Computed values

monoclinic ordered LiAl₀.₅Ga₀.₅I₄ (space group C2)
functional: hybrid DFT (HSE06)
remark: doubtful: it includes the strain energy of another functional's geometry
ΔH_mix relative to LiGaI₄ (I4̄) and LiAlI₄ (I4̄): 0.025 meV/atom